Computed values

niobium monoxide in Pm-3m, P at the O position, with 4.17% phosphorus by DFT (r2SCAN) => density of states within about 0.4 eV of the Fermi level 0.356 states/eV per atom